Q: What does DFT (r2SCAN) give for MgPdF4 (space group Cmmm)?
A: The hole mass (along c) is 3.2 m_e, the hole mass (along a) is 13 m_e and the hole mass (along b) is 18 m_e.

Q: What does DFT (r2SCAN) give for Sr2GaAl (space group P21/m)?
A: The interband ε2 (3 eV) is 6.8 and the interband ε2 (5 eV) is 5.4.